Calculated properties

| compound | system | functional | isotropic hyperfine parameter A_iso of ¹⁴N [MHz] | ¹⁴N dipolar HFCC A_dip (A∥ = A_iso + 2A_dip) [MHz] | ¹⁴N quadrupole coupling constant e²qQ/h [MHz] | EFG asymmetry parameter η | atomic spin population (Voronoi partitioning) [electrons] | spin-up minus spin-down s occupation in the atom's PAW sphere [electrons] |
|---|---|---|---|---|---|---|---|---|
| β-trisilicon tetranitride | point defect Pd_Si, charge -3, spin 1/2, about C1 symmetry, nucleus: N with 3 Si at 1.72 to 1.80 Å, 3.03 Å from the atom with the most spin | hybrid DFT (HSE06) | 4.42 | 0.47 | -2.23 | 0.13 | 0.009 | 0.001 |